With SevenNet-0 (machine-learned potential), we obtain for Fe4Co3Ni in Cmmm (-0.75% uniaxial strain along [010]) (remark: doubtful: it relaxed to a cell whose proportions differ from the given one's by over 8%) an axial stress under uniaxial loading (tensile positive) of 0.151 GPa.
Calculations on TiGeSi2N4O2 in P1, #1 (uniaxially strained by +2.4% along [010], zero transverse strain) with DFT-PBEsol yield an axial stress under uniaxial loading (tensile positive) of 5.061 GPa.